Computed values

formula  case  functional  remark  result
HF/m-HfO$_2$($\bar{1}$11) at a coverage of 1.5 HF per nm², starting from the clean surface  1.31 nm² cell  r2SCAN+rVV10  from a provisional projection  baseline mean ICOHP per surviving Hf–O back bond, prior to modification, surface Hf that goes on to bond 1 added F -4.89 eV; ⟨ICOHP⟩ of intact Hf–O backbonds, after modification, surface Hf with 1 added F -4.18 eV
surface obtained from bare a-InGaZnO$_4$ by exchanging 0.9 O per nm² for 2 Br apiece  1.16 nm² cell  r2SCAN+rVV10  from a provisional projection; one patch of a glass that a learned potential made  baseline mean ICOHP per surviving Zn–O back bond, prior to modification, surface Zn that goes on to bond 1 added Br -1.87 eV; ⟨ICOHP⟩ of intact Zn–O backbonds, after modification, surface Zn with 1 added Br -1.83 eV